Computed values

Task: estimate the HSE06 hybrid DFT result for an N vacancy near the interface of Si3N4 on the polar faces of Al0.25Ga0.75N (5.3 Å into the amorphous Si3N4 from interface 2, the N face, (000-1), of Al0.25Ga0.75N against Si3N4, at a site bonded to 3 Si) (remark: one site in one model; one charge is only metastable; includes a wider rearrangement of the stack; a lower state of another sort isn't counted; this method missed its lab check).
Answer: thermodynamic charge transition level ε(+1/0) referenced to the Al0.25Ga0.75N valence band maximum 4.55 eV, (+1/0) charge transition level below the CBM of Al0.25Ga0.75N -0.83 eV, defect level (+1/0) above EV of a-Si3N4 3.85 eV and energy from the +1/0 transition level up to the amorphous Si3N4 CBM 0.59 eV

Q: What does HSE06 hybrid DFT give for a Ga dangling bond (backed by three N) with added F near the interface of SiO2 on the polar faces of Al0.25Ga0.75N (0.5 Å into the Al0.25Ga0.75N from interface 1, the metal face, (0001), of Al0.25Ga0.75N against SiO2) (remark: one site in one model; one charge is only metastable; a lower structure may be missing; the passivant doesn't stay bonded at the defect; the defect moves or rebonds away from this site; this method missed its lab check)?
A: The thermodynamic charge transition level ε(0/-1) referenced to the Al0.25Ga0.75N valence band maximum is 3.79 eV and the thermodynamic charge transition level ε(-1/-2) referenced to the Al0.25Ga0.75N valence band maximum is 4.26 eV.